* free-standing Hf0.5Zr0.5O2 slab (parent phase: polar orthorhombic Pca21, orientation: (011), cation layers: 12), alternately stacked Hf and Zr planes, polar direction parallel to c, bare faces designated by the polarization of the bulk-truncated slab: r2SCAN+rVV10 (remark: not checked against measurements; the film left that phase as it relaxed, and what it became depends on the search) excess stress per face along the cell's 5.25 Å edge (positive if tensile) -6.06 N/m, excess stress per face perpendicular to the cell's 5.25 Å edge (positive if tensile) 11.77 N/m, magnitude of the shear excess stress per face along the cell's 5.25 Å edge 0.25 N/m